Relaxed structures from a DFT study of the recoil ejection of HfBr from the surface of hydroxylated monoclinic HfO2(001), with 7.6 bridging OH per nm², then modified (OH replaced by Br: 5.7 per nm²); 1 Hf-Br and 1 Br-Hf bonds to the surface and whose Hf lies 2.67 Å below the highest atom

They can include metastable forms, forms that only their symmetry keeps from distorting, and reference structures, such as a clean host or a free molecule. Many lattices were held, and may come from another functional. Learned potentials proposed many of the starting structures, and made any amorphous part.

A slab (6 Br, 10 H, 32 Hf and 66 O atoms), relaxed in r2SCAN with the first 36 atoms held:
114
Lattice="10.179 0 0 0 10.3684 0 0 0 26.4" pbc="T T F"
H 3.292 1.962 2
H 8.381 1.962 2.001
H 3.289 7.146 2
H 8.379 7.145 2
O 3.831 1.323 2.473
O 8.92 1.323 2.473
O 3.829 6.508 2.472
O 8.919 6.507 2.472
H 0.565 0.193 2.641
H 5.654 0.192 2.641
H 0.564 5.377 2.64
H 5.653 5.374 2.643
O 4.339 3.886 2.775
O 9.429 3.885 2.775
O 4.34 9.069 2.774
O 9.429 9.069 2.774
O 1.188 0.791 3.1
O 6.277 0.791 3.099
O 1.187 5.975 3.099
O 6.276 5.973 3.1
Hf 2.993 4.966 3.691
Hf 8.083 4.966 3.691
Hf 2.994 10.15 3.691
Hf 8.083 10.15 3.691
Hf 5.069 2.405 3.925
Hf 10.159 2.406 3.925
Hf 5.069 7.59 3.924
Hf 10.158 7.59 3.924
O 1.733 3.438 4.218
O 6.823 3.437 4.218
O 1.733 8.621 4.218
O 6.823 8.621 4.218
O 3.591 1.225 5.029
O 8.681 1.225 5.029
O 3.591 6.409 5.028
O 8.681 6.409 5.028
O 4.036 3.886 5.307
O 9.125 3.886 5.307
O 4.031 9.072 5.31
O 9.12 9.073 5.31
O 0.802 1.671 5.848
O 5.892 1.669 5.845
O 0.8 6.862 5.841
O 5.89 6.86 5.839
Hf 2.455 2.787 6.19
Hf 7.544 2.787 6.19
Hf 2.458 7.965 6.186
Hf 7.547 7.965 6.186
Hf 4.71 0.211 6.643
Hf 9.8 0.211 6.643
Hf 4.722 5.392 6.635
Hf 9.812 5.392 6.635
O 1.356 4.331 6.87
O 6.444 4.329 6.872
O 1.33 9.485 6.9
O 6.417 9.482 6.902
O 3.128 1.34 7.612
O 8.218 1.34 7.611
O 3.146 6.52 7.585
O 8.236 6.52 7.584
O 3.63 3.849 7.876
O 8.718 3.85 7.877
O 3.62 9.033 7.885
O 8.709 9.032 7.884
O 0.343 0.841 8.516
O 5.436 0.846 8.512
O 0.358 6.032 8.52
O 5.451 6.037 8.517
Hf 2.097 4.987 8.807
Hf 7.186 4.988 8.807
Hf 2.056 10.125 8.822
Hf 7.145 10.125 8.821
Hf 4.245 2.355 9.218
Hf 9.335 2.356 9.218
Hf 4.275 7.544 9.22
Hf 9.365 7.545 9.219
O 0.94 3.393 9.377
O 6.026 3.399 9.384
O 0.954 8.571 9.477
O 6.038 8.578 9.485
O 2.737 1.2 10.232
O 7.826 1.2 10.231
O 2.749 6.447 10.159
O 7.84 6.448 10.157
O 3.219 3.934 10.51
O 8.306 3.934 10.514
O 3.241 9.08 10.506
O 8.327 9.081 10.503
O 5.064 1.667 11.07
O 10.146 1.679 11.074
O 5.021 6.924 11.147
O 10.107 6.933 11.15
Hf 1.565 2.838 11.268
Hf 6.653 2.838 11.271
Hf 1.639 7.978 11.426
Hf 6.728 7.976 11.429
Hf 4.012 0.11 11.778
Hf 9.101 0.112 11.773
O 0.558 4.293 11.946
Hf 4.023 5.398 11.878
Hf 9.114 5.4 11.876
O 0.597 9.576 11.948
O 5.638 4.281 11.962
O 5.68 9.563 11.972
O 2.287 6.393 12.616
O 7.371 6.384 12.612
Br 2.944 2.184 13.422
Br 8.02 2.164 13.425
H 2.131 6.339 13.573
H 7.197 6.316 13.565
Br 3.029 9.116 13.779
Br 8.145 9.1 13.773
Br 4.509 5.574 14.446
Br 9.588 5.551 14.443
